Formula & Case & Functional & Remark & Result \\
\hline
free-standing (100)-cut slab of Pbca TiO$_{2}$ (brookite) containing 6 layers of metal atoms & indexed with a = 9.2 Å, b = 5.4 Å, c = 5.1 Å, clean slab biaxially strained by +2% & r²SCAN+rVV10 & not checked against measurements & mean bond length of O bound to 2 cations (at the surface) 1.83 Å; mean Bader charge of O bound to 2 cations (at the surface) -1.06 e; mean bond length of O bound to 3 cations (at the surface) 1.95 Å; mean Bader charge of O bound to 3 cations (at the surface) -1.17 e \\
gas-phase reaction Ga(hfac)3 + H2O → Ga(OH)(hfac)2 + Hhfac & hfac: hexafluoroacetylacetonato & ωB97M(2)//PBE0-D3(BJ) & not checked against measurements & reaction enthalpy at 298 K 85.3 kJ/mol \\
interstitial O$_{2}$ molecule in a-InGaZnO of composition In:Ga:Zn = 2:1:2 & site bordering a void, geometry at charge 0: spin-triplet O$_{2}$, both O atoms without metal bonds & HISS & a learned potential made the glass; not checked against measurements, and a related check on crystals missed; one site in one model & transition level below conduction band (0/-2) 0.39 eV; transition level below conduction band (0/-1) 0.66 eV; transition level below conduction band (-1/-2) 0.11 eV \\
amorphous InGaZnO4 (cooled at 3 K/ps) & O atom (neighbours Zn at 1.97 Å (which has 4 O), In at 2.23 Å (6 O), In at 2.26 Å (6 O), In at 2.27 Å (6 O)), defect-free, quenched sample 4, 1 eV broadening, energy scale calibrated to ZnO's measured peak & r²SCAN with a full core hole & not checked against measurements; a learned potential made the glass & peak cross-section of the O K-edge absorption (1st of 3 peaks) 1.25 Mb; peak cross-section of the O K-edge absorption (2nd of 3 peaks) 0.75 Mb; peak cross-section of the O K-edge absorption (3rd of 3 peaks) 0.66 Mb \\